First-principles data

Crystal	Space group	System	Functional	Result
NbCrCo2Sb2	I-42d	-	DFT (PBE)	density 8.08 g/cm³; cohesive energy 4.59 eV/atom; states at Fermi level 0.58 per eV per atom
NaBC	R3m	-	hybrid DFT (HSE06)	calculated band gap 0.86 eV
Hf2NbO6Br	Cmcm	-	hybrid DFT (HSE06)	calculated band gap 1.84 eV
NaWF7	R3	-	DFT (r2SCAN)	density 4.25 g/cm³; cohesive energy 4.63 eV/atom
NaFeVO4	Pc	-	r2SCAN+U	density 3.77 g/cm³
La2UO6	P-3m1	-	DFT (r2SCAN)	volume 14.4 Å³ per atom
Mn2GeO5	Cc	-	r2SCAN+U+rVV10	formation energy -1.92 eV per atom
Pb3HgS4	Amm2	-	DFT (PBEsol)	density 7.69 g/cm³
PbBi2CuO5	P-1	-	DFT (r2SCAN)	calculated band gap 1.33 eV
NbWO3Br5	P1	-	vdW-DF3-opt2	magnetic moment 0.00 μB per atom
MnI2 (manganese(II) iodide)	Ibam	-	r2SCAN+U+rVV10	magnetic moment 0.00 μB per atom
Co3PdH	Pm-3m	double counting: fixed, kelvin: 600	PBEsol+DMFT at 600 K with a fixed double counting, paramagnetic	paramagnet's gap by DMFT 0.0 eV; mass enhancement by DMFT 3.2; electronic heat capacity coefficient γ by DMFT, per formula unit 117.5 mJ/(mol K²); paramagnet's largest lasting local moment along one axis by DMFT 1.2 μB; largest instantaneous local moment along one axis by DMFT 1.71 μB